At the DFT (r2SCAN) level, CsHg2Br5 [P21/m] shows a net spin moment of 0.00 μB per atom.

At the DFT (r2SCAN) level, Sc2Cu3Si [P63/mmc] shows a net spin moment of 0.00 μB per atom.

At the hybrid DFT (HSE06) level, hausmannite (Mn3O4) shows a net spin moment of 0.00 μB per atom. Experiment gives Mn3O4 (I41/amd) a saturation moment per atom of 0.264 μB (body-centred tetragonal).

At the DFT (r2SCAN) level, Hf8N5 [P-4m2] shows a net spin moment of 0.00 μB per atom.

At the hybrid DFT (HSE06) level, Sr3WO6 [P21/c] shows a net spin moment of 0.00 μB per atom.

At the DFT (r2SCAN) level, Hf20Ag3ZnSn12 [P-31m] shows a net spin moment of 0.00 μB per atom.

According to DFT (r2SCAN), Hf3Ta2Ge3 [P63/mcm] has a net spin moment of 0.00 μB per atom.

At the hybrid DFT (HSE06) level, Ta4Nb7AsO28F4 [Cmm2] shows a net spin moment of 0.00 μB per atom.

At the r²SCAN+rVV10 level, Pt3In2Bi [P6/mmm] shows a net spin moment of 0.00 μB per atom.

According to DFT (r2SCAN), PbZrO4 [P2/c] has a net spin moment of 0.00 μB per atom.

At the r²SCAN+U level, LiNiIrF6 [P42nm] shows a net spin moment of 0.00 μB per atom.

According to DFT (r2SCAN), La3HgN [Pm-3m] has a net spin moment of 0.00 μB per atom.

At the r²SCAN+rVV10 level, ScSiTe3 [P-31m] shows a net spin moment of 0.00 μB per atom.

At the DFT (r2SCAN) level, Ruddlesden–Popper NaNdTiO4 [P4/nmm] (remark: 4f moments left out) shows a net spin moment of 0.00 μB per atom.

According to hybrid DFT (HSE06), Si6O11(C4H10N2)(OH)2 [C2/c] has a net spin moment of 0.00 μB per atom.

According to r²SCAN+rVV10, SeOF2 [P21] has a net spin moment of 0.00 μB per atom.

At the DFT (r2SCAN) level, La3Ge2Si2 [C2/m] shows a net spin moment of 0.00 μB per atom.

According to hybrid DFT (HSE06), hematite (Fe2O3) has a net spin moment of 0.00 μB per atom. Experimentally, it has a saturation moment per atom of 0.002 μB (α (hematite), in a saturating field, along perpendicular to [111], weak ferromagnetic moment of canted antiferromagnet).

At the r²SCAN+rVV10 level, Na2PdP2O7 [C2/c] shows a net spin moment of 0.00 μB per atom.

At the DFT (r2SCAN) level, K3ReN3 [P21/c] shows a net spin moment of 0.00 μB per atom.

According to r²SCAN+D4, Y2Bi2As2Se3 [P-3m1] has a net spin moment of 0.00 μB per atom.

According to r²SCAN+rVV10, Sr2GaSi [Amm2] has a net spin moment of 0.00 μB per atom.

According to DFT (r2SCAN), In24VAs7O56 [C2] has a net spin moment of 0.00 μB per atom.

According to HSE06+D3, Ga4SnSb2Se [I-42m] has a net spin moment of 0.00 μB per atom.